{"compound": "wurtzite aluminium nitride", "system": "Mg_Al-Si_Al associate, charge +1, spin 1/2, about C1 symmetry, nucleus: Al with 4 N at 1.86 to 1.91 Å, 1.9 Å from the atom with the most spin", "method": "hybrid DFT (HSE06)", "remark": "the isotropic part lacks core polarization", "isotropic ²⁷Al hyperfine coupling a [MHz]": -27.8, "axial ²⁷Al hyperfine coupling b (A∥ = a + 2b) [MHz]": 1.26}
{"compound": "near-interface V_O, amorphous SiO2 on 1L MoS2", "system": "4.5 Å into the amorphous SiO2 from interface 1, total charge 0, reaction: Si-Si + H2 → Si-H + H-Si", "method": "r²SCAN+rVV10 + transition-state theory with a kT/h prefactor", "remark": "one path at one site in one model; may include a change elsewhere in the stack; not checked against measurements", "log10 of the zero-point-corrected forward rate per second (at 125 °C)": -20.9, "log10 of the zero-point-corrected forward rate per second (at 400 °C)": -6.9, "log10 of the zero-point-corrected reverse rate per second (at 125 °C)": -20.5, "log10 of the zero-point-corrected reverse rate per second (at 400 °C)": -6.6}